## cubic cadmium sulfide (F4̄3m), interstitial Ni atom
HSE06 hybrid DFT results
shortest Ni–S bond length, q = +2: 2.37 angstrom
shortest Ni–S bond length, q = +1: 2.27 angstrom